{"compound": "Ca3 Pb2 Sn1 Te6", "space_group": "C2/m", "method": "r²SCANh+SOC", "ΔE_mix vs. P4/mmm CaSnTe2 and P4/mmm CaPbTe2 [meV per atom]": -0.212}